KClF2 [C2/m]
functional: DFT-HSE06
remark: doubtful: it relaxed to a cell whose proportions differ from the given one's by over 8%
theoretical Eg: 5.29 eV

Cd4SeTe3 [P3m1]
functional: evGW@r2SCAN
theoretical Eg: 1.39 eV

ordered Zn0.5Hg0.5Te [Pmn2_1], under an applied pressure of 1 GPa
functional: r2SCAN+SOC
theoretical Eg: 0.33 eV

HfSeTe [P3m1]
functional: vdW-DF3-opt1
theoretical Eg: 0.00 eV